Calculated properties

Fe on Al's site in InAl3P4 (space group P-43m) (an ordered alloy) was studied in DD-RSH-CAM, where its distance between Fe and its nearest neighbor P in the 0 charge state equals 2.41 Å, its displacement of Fe from the lattice site in charge state 0 equals 0.00 Å, its distance between Fe and its nearest neighbor P in the -1 charge state equals 2.45 Å and its displacement of Fe from the lattice site in charge state -1 equals 0.00 Å.